First-principles data

| crystal | symmetry | method | formation energy [eV/atom] |
|---|---|---|---|
| Ag₂TlBiI₄Br₂ | No. 1 | DFT-PBEsol | -0.58 |
| gold lead arsenide (AuPbAs) | No. 160 | MS2 | 0.31 |
| Ta5TiCN5 | P3m1 | BEEF-vdW | -0.99 |
| Hf3Ru2Pd | P4/mmm | DFT-PBEsol | -0.70 |